## Cu(100) surface carrying 7.9 adsorbed nitrogen atoms per nm², with no termination before adsorption, reaction 1/2 N2(g) → N(surface), simulation cell with a 1.01 nm² cross-section parallel to the surface
rev-vdW-DF2//r²SCAN+rVV10 results
remark: r2SCAN+rVV10 missed its lab check
ΔE$_{r}$ averaged over coverage from 0 to this value: 0.36 eV
average ΔE of reaction over the coverage range from 3.9 per nm² to the present coverage: 0.38 eV

## originally adsorbate-free bixbyite In$_{2}$O$_{3}$(111) following oxygen-to-chlorine exchange (3.4 O removed per nm², 2 Cl added per O removed), reaction O(surface) + Cl2(g) → 2 Cl(surface) + 1/2 O2(g), simulation cell with a 1.78 nm² cross-section parallel to the surface
rev-vdW-DF2//r²SCAN+rVV10 results
remark: not checked against measurements; a rebuilt layer, which a real surface needn't reach
ΔE$_{r}$ averaged over coverage from 0 to this value: -1.35 eV

## hydroxylated monoclinic ZrO2(-111), with 4.5 bridging OH per nm², after replacing 3.0 OH per nm² by Br, reaction OH(surface) + 1/2 Br2(g) → Br(surface) + 1/2 O2(g) + 1/2 H2(g), 1.33 nm² cell
RPBE//r²SCAN+rVV10 results
remark: not checked against measurements
ΔE$_{r}$ averaged over coverage from 0 to this value: 1.48 eV

## hydroxylated monoclinic HfO2(001), with 7.6 bridging OH per nm², after adsorbing 7.6 HCl per nm², reaction HCl(g) → HCl(surface, split or whole), 1.05 nm² cell
RPBE//r²SCAN+rVV10 results
remark: not checked against measurements
ΔE$_{r}$ averaged over coverage from 0 to this value: -0.32 eV
average ΔE of reaction over the coverage range from 5.7 per nm² to the present coverage: -0.07 eV